Zr5Pb3P (P63/mcm) by EV93 => DOS within ~0.4 eV of E_F 0.554 states/eV per atom
Y2IrRh3Ge4 (P-4m2) by r²SCAN-L => DOS within ~0.4 eV of E_F 0.477 states/eV per atom